DFT results

CoRu4Ta2Ti3 in P4mm, no. 99, (110) face, 8.6 Å thick by r2SCAN → work function 4.5 eV
Au5Pd4Sc in P-1, no. 2, (001) face, 12.1 Å thick by r2SCAN+SOC → work function 5.0 eV
Ge2PV6 in P31m, no. 157, neutral vanadium-on-Ge antisite defect, 27-atom host supercell by LDA → density of states within about 0.4 eV of the Fermi level 0.811 states/eV per atom
HfTa3 in P4/mmm, no. 123 by PBEsol → transverse speed of sound in a polycrystal 1.830 km/s, elastic Debye temperature 232.3 K